DFT results

| Formula | System | Method | Remark | Result |
|---|---|---|---|---|
| amorphous Zr2Al2O7 | reaction Zr-O + HF → Zr-F + H-O of one molecule with one Zr-O bond, at one 2.03 Å bond picked for a low transition state, with the attacked Zr bonded to 7 O, and the leaving O to 1 Al and 2 Zr at angles of 104° and 129° to the bond | r2SCAN on r2SCAN+rVV10 geometries | the same calculation in r2SCAN+rVV10 missed its lab check on reaction energies; a learned potential made the glass; other bonds change too; the search is unsure in glasses with a metal; the molecule falls apart with no barrier; the attacked bond doesn't fully break | product-state energy with the free molecule plus empty glass as the zero of energy (negative = more stable) -0.68 eV |
| step in which adsorbed WO(CH3)F3 and adsorbed H react to give adsorbed WOF3 and adsorbed CH4 on W(110) | - | r2SCAN+rVV10//rev-vdW-DF2 | this method puts whole depositions too far uphill | energy change of the surface reaction, each species adsorbed on its own 0.05 eV |
| bare Ru(0001) | reaction AcOH → C2H3O2* + H* (by C-H scission; AcOH = acetic acid), 1.01 nm² cell | rev-vdW-DF2//r2SCAN+rVV10 | not checked against measurements | energy of the adsorbed products relative to the separated reactants, with surface annealing -1.28 eV |
| the reaction SiBrCl3* → SiBrCl2* + Cl* on Si-terminated C49-TiSi2(021) (axes a < c < b) | - | RPBE//rev-vdW-DF2 | not checked against measurements | energy change of the surface reaction, each species adsorbed on its own -0.64 eV |
| the reaction O3* → O2* + O* on Pt(111) | - | rev-vdW-DF2 | not checked against measurements | energy change of the surface reaction, each species adsorbed on its own -1.66 eV |
| the reaction Ni(CO)2* → Ni(CO)* + CO* on Ni/Si-terminated NiSi(111) | - | RPBE//rev-vdW-DF2 | this method puts whole depositions too far uphill | energy change of the surface reaction, each species adsorbed on its own -0.40 eV |
| Al(CH2CHCH2)(a) → Al(a) + CH2CHCH2(a) on the (110) face of CoAl exposing both Al and Co | - | r2SCAN+rVV10//rev-vdW-DF2 | this method puts whole depositions too far uphill; the slab's lower magnetic state isn't used | energy change of the surface reaction, each species adsorbed on its own 0.31 eV |
| the reaction AlH(acac)* → Al(acac)* + H* on Cu(111) | acac: acetylacetonate | RPBE//rev-vdW-DF2 | this method puts whole depositions too far uphill | energy change of the surface reaction, each species adsorbed on its own -0.12 eV |
| bond scission of adsorbed HCOOH that gives CHOH* and O* on rhodium (111) | - | RPBE//rev-vdW-DF2 | not checked against measurements | energy change of the surface reaction, each species adsorbed on its own 0.47 eV |
| amorphous HfO2 surface with an OH density of 6.7 nm⁻² | reaction OH* + PhPO3H2 → C6H6O3P* + H2O (PhPO3H2 = phenylphosphonic acid), A = 1.19 nm² per cell | HSE06-D3(BJ)//r2SCAN+rVV10 | not checked against measurements; one patch of a glass that a learned potential made | reaction energy before product desorption, relative to the separated reactants -2.43 eV; overall energy change from isolated reactants to isolated products (with annealing of the surface) -1.26 eV |
| decomposition of chemisorbed or physisorbed AlH(CH3)2Cl to surface-bound AlH(CH3)2 and Cl on Al/Sc-terminated Al3Sc(111) | - | RPBE//rev-vdW-DF2 | this method puts whole depositions too far uphill | energy change of the surface reaction, each species adsorbed on its own 0.00 eV |
| H loss from adsorbed CH3C(CH)(CH2)NH2 to give CH3C(C)(CH2)NH2* and H* on β-Mo2N(001) with Mo/N termination | - | optB88-vdW//rev-vdW-DF2 | not checked against measurements | energy change of the surface reaction, each species adsorbed on its own -0.12 eV |
| the reaction Ta(CH3O)5* + H* → Ta(CH3O)4* + CH3OH* on Si-terminated TaSi2(10-12) | - | r2SCAN+rVV10//rev-vdW-DF2 | this method puts whole depositions too far uphill | energy change of the surface reaction, each species adsorbed on its own 0.50 eV |
| reaction PtCl2(CO)2* + Si* → PtCl(CO)2* + SiCl* on Si-terminated PtSi(011) (axes b < a < c) | - | rev-vdW-DF2 | this method puts whole depositions too far uphill; a pose with a barely broken bond is lower; a bond is so stretched that an adsorbate may be little more than its pieces | energy change of the surface reaction, each species adsorbed on its own -0.99 eV |
| the reaction CH4* → CH3* + H* on Al/Rh-terminated RhAl(110) | - | RPBE//rev-vdW-DF2 | not checked against measurements | energy change of the surface reaction, each species adsorbed on its own 0.58 eV |
| CH3CCHCCH3* → CH3CCHCCH2* + H* on the Al-terminated RuAl(100) surface | - | rev-vdW-DF2 | not checked against measurements | energy change of the surface reaction, each species adsorbed on its own 0.37 eV |